According to rev-vdW-DF2//r²SCAN+rVV10, the reaction Si(nPr)(OMe)3 → Si(nPr)(OMe)2* + OMe* (Si(nPr)(OMe)3 = trimethoxy(propyl)silane) on amorphous TiO2 with 4.1 OH per nm² (1.46 nm² cell) (remark: r2SCAN+rVV10 missed its lab check on barriers; one patch of a glass that a learned potential made) has an activation energy from the adsorbed state of 0.31 eV and a transition-state energy relative to the separated reactants of -0.85 eV. At the RPBE//r²SCAN+rVV10 level, the etch step SF6(g) → F (on 3 Mo) + SF5 (near the surface, with no covalent bond to it), where the SF5 is held as an anion (SF6 breaking its S-F bond) on monolayer MoS2, with one top S in 16 missing (1.40 nm² cell) (remark: not checked against measurements) shows an activation barrier relative to the adsorbed reactants of 1.02 eV, a transition-state energy relative to the separated reactants of 1.16 eV, a ΔE‡_rev of 1.52 eV and an overall forward barrier (maximum energy rise between any two states in reaction order) of 1.16 eV. According to rev-vdW-DF2//r²SCAN+rVV10, the reaction H* + H* → H2(g) (recombinative desorption) at neighbouring atoms of two dimers in one row (Ge-H and Ge-H) on H-covered Ge0.875Sn0.125(001)-2×1, coherently strained to Ge (−1.9% in-plane strain) (in-plane supercell area 2.56 nm²) (remark: r2SCAN+rVV10 missed its lab check on barriers; one random arrangement of the alloy) has a ΔE‡ of 1.10 eV and an E_a,rev (from adsorbed products) of 0.15 eV. At the rev-vdW-DF2//r²SCAN+rVV10 level, the reaction O-ZrCl3* + H2O → O-ZrCl2(OH)* + HCl (co-reactant's ligand exchange; following O-H* + ZrCl4 → O-ZrCl3* + HCl; the grafted Zr is bonded to one O and one OH of the surface) on hydroxylated α-cristobalite SiO2(101) with 4.9 single silanols per nm² (in-plane supercell area 1.63 nm²) (remark: r2SCAN+rVV10 missed its lab check on barriers) shows an activation barrier relative to the adsorbed state of 0.92 eV, a transition-state energy relative to the separated reactants of 0.02 eV, an E_a,rev (from adsorbed products) of 0.00 eV and an energetic span of the reaction path, desorption included (largest rise from any state to a later one) of 1.14 eV. According to HSE06-D3(BJ)//r²SCAN+rVV10, the ligand transfer F* + SiHCl(CH3)2 → Cl* + SiHF(CH3)2, which hands Cl to a top Al atom (originally bonded to 2 O and 2 F) on a-Al2O3 with 7.2 F/nm² (1.11 nm² slab cell) (remark: r2SCAN+rVV10 missed its lab check on barriers; one patch of a glass that a learned potential made; the barrier may be largely the molecule's release from another site; the surface is metastable, as it has a lower form) has an activation barrier relative to the adsorbed state of 0.98 eV, a transition-state energy relative to the separated reactants of 0.03 eV and a reverse activation barrier relative to the adsorbed products of 0.64 eV. According to RPBE//r²SCAN+rVV10, the reaction SiH2Cl2(g) + H* → SiH2Cl* + HCl(g) (exchange with a surface group; the two bonds swap partners) at a surface Si atom at a step's edge on stepped H-terminated 4H-SiC(000-1) surface with bilayer-high steps (in-plane supercell area 2.62 nm²) (remark: not checked against measurements; a higher saddle may lie on the way) has an activation barrier relative to the adsorbed state of 2.59 eV, a transition-state energy relative to the separated reactants of 2.77 eV, an E_a,rev (from adsorbed products) of 1.59 eV and an energetic span of the reaction path, desorption included (largest rise from any state to a later one) of 2.77 eV. According to ωB97M-V//r²SCAN+rVV10, the etch step (*Si)SiH(OH)2 → *SiH + Si(OH)2(g) (Si(OH)2 leaving) on Si(111), with one H on each top Si atom (1.15 nm² cell) (remark: r2SCAN+rVV10 missed its lab check on barriers) has a kinetic barrier of 2.25 eV and a reverse activation barrier relative to the adsorbed products of 0.96 eV. According to rev-vdW-DF2//r²SCAN+rVV10, the etch step H2O2(g) → H2O (near the surface, with no covalent bond to it) + O (on the site's own Si and its neighbour Ge), with the surface's Si-Ge (the named bond) parted (the first reaction of H2O2 near the Si-Ge dimer bond of (*Ge)(*GeH)(*Si)SiH) on (100)-(2×1) Si0.5Ge0.5 with one H on each dimer atom (one Si at the site coordinated before the step to H at 1.49 Å, Si at 2.36 Å and Ge at 2.40 and 2.45 Å, 1.22 nm² simulation cell) (remark: r2SCAN+rVV10 missed its lab check on barriers; another bond may react more easily; one random arrangement of the alloy) has an activation barrier relative to the adsorbed state of 0.54 eV, a transition-state energy relative to the separated reactants of 0.31 eV, a backward reaction barrier of 4.82 eV and a largest cumulative energy rise between any state and a later one on the reaction pathway of 0.54 eV. According to HSE06-D3(BJ)//r²SCAN+rVV10, the reaction Co(CO)3(NO) → Co(CO)2(NO)* + CO on a-Si3N4 slab terminated by NH2 (4.3 nm⁻²) and NH (4.3 nm⁻²) (in-plane cell area 1.16 nm²) (remark: r2SCAN+rVV10 missed its lab check on barriers; its edge-sharing tetrahedra may be unusually reactive; its electronic state is in doubt; one patch of a glass that a learned potential made; the adsorbed and transition states count from slightly different forms of the surface; the slab has a lower form) has an activation energy from the adsorbed state of 0.99 eV. At the rev-vdW-DF2//r²SCAN+rVV10 level, the etch step (*Ge)2(*GeCl)GeCl + HF(g) → (*Ge)2GeClF + *GeHCl (HF breaking the Ge-Ge dimer bond) on Ge(100)-(2×1), with one Cl on each dimer atom (1.28 nm² cell) (remark: r2SCAN+rVV10 missed its lab check on barriers) shows an activation barrier relative to the adsorbed reactants of 1.34 eV, a transition-state energy relative to the separated reactants of 1.12 eV, a ΔE‡_rev of 0.67 eV and an overall forward barrier (maximum energy rise between any two states in reaction order) of 1.34 eV. According to HSE06-D3(BJ)//r²SCAN+rVV10, the reaction Hf(OtBu)4 → Hf(OtBu)3* + OtBu* (Hf(OtBu)4 = tetrakis(tert-butoxo)hafnium) on amorphous WO3 surface bearing 4.1 OH groups per square nanometer, a model of the native oxide on W metal (in-plane cell area 1.46 nm²) (remark: r2SCAN+rVV10 missed its lab check on barriers; a higher saddle may lie on the way; one patch of a glass that a learned potential made) has an activation energy from the adsorbed state of 0.01 eV and a transition-state energy relative to the separated reactants of -1.38 eV. At the RPBE//r²SCAN+rVV10 level, the reaction In(CH3)3(g) + NH2* → NH(In(CH3)2)* + CH4(g) (exchange with a surface group; the two bonds swap partners) at a surface In atom on otherwise hydrogen-covered InN(0001) surface (H on 3 of every 4 surface atoms, including a neighbouring In, 1.30 nm² slab cell) (remark: not checked against measurements; a lower path may exist; the surface rearranged as it relaxed) shows an activation barrier relative to the adsorbed state of 1.15 eV, a transition-state energy relative to the separated reactants of 1.46 eV, an E_a,rev (from adsorbed products) of 1.92 eV and an energetic span of the reaction path, desorption included (largest rise from any state to a later one) of 1.46 eV. At the RPBE//r²SCAN+rVV10 level, the reaction OctSH → C8H17S* + H* (by C-H scission; OctSH = 1-octanethiol) on clean Mo(110) surface (in-plane cell area 1.54 nm²) (remark: r2SCAN+rVV10 missed its lab check on barriers) shows an activation energy from the adsorbed state of 0.92 eV and a transition-state energy relative to the separated reactants of 0.54 eV. At the rev-vdW-DF2//r²SCAN+rVV10 level, the reaction O-H* + MoF6 → O-MoF5* + HF on TiN(111) + 1 ML O (next-layer N sites) + 1/3 ML H (on O) (in-plane cell area 0.93 nm²) (remark: r2SCAN+rVV10 missed its lab check on barriers; includes a rearrangement of the surface) shows an activation energy from the adsorbed state of 0.99 eV. At the rev-vdW-DF2 on r²SCAN+rVV10 geometries level, the reaction P-O + HF → P-F + H-O of one molecule with one P-O bond in Si32P4O74 supercell representing PSG with Si/P = 8 (bond with the minimum transition-state energy among those sampled) (remark: barely checked against measurements; the glass is a bond-switching model; probably about 0.2 eV too low, to judge by coupled cluster on molecules; a higher saddle may lie on the way; the molecule is no longer intact at the start; the H passes by way of another atom) shows an activation barrier ΔE‡ referenced to the molecule's most stable precursor state at the bond of 0.83 eV. At the r²SCAN+rVV10 level, the reaction [C2H3O2]* + Hf(NMe2)4 → NMe2* + [C2H3O2]Hf(NMe2)3* (Hf(NMe2)4 = tetrakis(dimethylamido)hafnium) at a full inhibitor layer of acetic acid (bound by AcOH + OH* → C2H3O2* + H2O; 4.1 per nm²), less one molecule per cell, on amorphous MoO3 with 4.1 OH/nm² (model of the native oxide on Mo) (in-plane cell area 1.46 nm²) (remark: not checked against measurements; from a constrained structure, not a true saddle; its electronic state is in doubt; one patch of a glass that a learned potential made; the reference layer relaxed to a lower form) shows an activation energy from the adsorbed state of 0.52 eV.